Na2InBiI6 (R3), -0.5% biaxial strain in the (0001) plane by HSE06 hybrid DFT => lattice constant a 8.077 Å, lattice constant c 22.58 Å, density 4.418 g/cm³, mean distance to the nearest neighbour 3.149 Å, shortest distance from In to its first shell of neighbours 3.407 Å, longest distance from In to its first shell of neighbours 3.496 Å
Au2CuBi (#123) by PET-MAD-S 1.6 (machine-learned potential) => shear modulus (Hill average) 19.20 GPa, Young's modulus (Hill average) 54.41 GPa, elastic constant C11 127.2 GPa, elastic constant C12 105.6 GPa, elastic constant C13 94.97 GPa, elastic constant C33 134.4 GPa
Al8N4AsP3 (#8), +2.25% uniaxial deformation along [010], cell otherwise fixed by OFR2 => energy relative to the unstrained cell 5.070 meV/atom, uniaxial stress, positive in tension 4.747 GPa
CoCu4Ti7 (#35) by DFT (PBEsol) => density of states within about 0.4 eV of the Fermi level 1.274 states/eV per atom
Ru2NiRhAl2 (#99), under 5 GPa by r2SCAN meta-GGA => density of states within about 0.4 eV of the Fermi level 0.821 states/eV per atom
Tl5Br4I (#12), (001)-plane biaxial strain: -1.5% by PET-OMAD-S (machine-learned potential) => volume 35.8 Å³ per atom
MnAl (#221), uniaxially strained by +0.75% along [111] by CHGNet 0.3.0 (machine-learned potential) => energy relative to the unstrained cell 0.242 meV/atom, uniaxial stress, positive in tension 0.741 GPa
Mn3Fe3PtNi (#99) by PET-OMat-S (machine-learned potential) => formation energy -0.04 eV per atom